According to revPBE, a sheet of In5GaSe3Te2S (remark: doubtful: it includes the strain energy of another functional's geometry) has an energy of mixing from In6Se3Te2S and Ga6Se3Te2S as such sheets of 1.546 meV/atom.